Simulation summary

Task: estimate the PBEsol on r2SCAN+rVV10 geometries result for a short-circuited V(001)/PbTiO₃(001)/V(001) capacitor with a tetragonal P4mm film (16 cation planes thick, ending in TiO2 below and PbO above, bcc V strained to fit the film, abrupt single-domain model) (remark: not checked against measurements; the electrode is strained by up to 7.9%; carriers spilled into the film in r2SCAN+rVV10, so barriers and fields reflect a pinned band edge, not the interface; sensitive to the k-mesh; such voltages were far off in lab checks, mostly with the wrong sign).
Answer: top-minus-bottom electron barrier asymmetry at D = 0, expressed as a voltage 0.21 V

Task: estimate the TASK on r2SCAN+rVV10 geometries result for a shorted capacitor of wurtzite Al0.67Sc0.33N (0001) between Ti-ended TiN(111) electrodes (8 cation planes thick, ordered alloy with zigzag chains of the rarer cation, rock-salt TiN strained to fit the film, abrupt single-domain model, with 1 N added for each outermost cation at its top interface) (remark: not checked against measurements; the electrode is strained by up to 5.6%; an electrode reconstructed; such voltages were far off in lab checks, mostly with the wrong sign).
Answer: top-minus-bottom electron barrier asymmetry at D = 0, expressed as a voltage 1.00 V

Q: What does RPBE on r2SCAN+rVV10 geometries give for (001)-oriented polar orthorhombic Hf₀.₅Zr₀.₅O₂ (space group Pca2_1) between short-circuited (110)-oriented tungsten electrodes (bcc W strained to fit an ordered-alloy film of 8 cation layers, sharp interfaces, single domain, P defined relative to cubic fluorite, additional F incorporated at the top-electrode interface (1/2 per outermost cation)) (remark: not checked against measurements; such voltages were far off in lab checks, mostly with the wrong sign)?
A: The top-minus-bottom electron barrier asymmetry at D = 0, expressed as a voltage is -0.09 V.

Task: estimate the TASK on r2SCAN+rVV10 geometries result for a tetragonal P4mm BaTiO₃(001) slab between two Ir-terminated IrAl(001) contacts held at the same potential (16 cation planes thick, ending in TiO2 below and BaO above, CsCl-type IrAl strained to fit the film, abrupt single-domain model) (remark: not checked against measurements; the electrode is strained by up to 6.2%; carriers spilled into the film in r2SCAN+rVV10, so barriers and fields reflect a pinned band edge, not the interface; such voltages were far off in lab checks, mostly with the wrong sign).
Answer: top-minus-bottom electron barrier asymmetry at D = 0, expressed as a voltage 0.11 V

Q: What does r2SCAN+rVV10 give for (111)-oriented polar orthorhombic Hf₀.₅Zr₀.₅O₂ (space group Pca2_1) between short-circuited (0001)-oriented ruthenium electrodes (6 cation planes thick, ordered alloy, hcp Ru strained to fit the film, abrupt single-domain model, polarization counted from cubic fluorite, with 1 O removed for each outermost cation at its top interface) (remark: not checked against measurements; such voltages were far off in lab checks, mostly with the wrong sign)?
A: The top-minus-bottom electron barrier asymmetry at D = 0, expressed as a voltage is -0.35 V.

Q: What does TASK on r2SCAN+rVV10 geometries give for a short-circuited Ir(001)/BaTiO₃(001)/Ir(001) capacitor with a tetragonal P4mm film (16 cation planes thick, ending in TiO2 below and BaO above, fcc Ir strained to fit the film, abrupt single-domain model) (remark: not checked against measurements; carriers spilled into the film in r2SCAN+rVV10, so barriers and fields reflect a pinned band edge, not the interface; such voltages were far off in lab checks, mostly with the wrong sign)?
A: The top-minus-bottom electron barrier asymmetry at D = 0, expressed as a voltage is 0.35 V.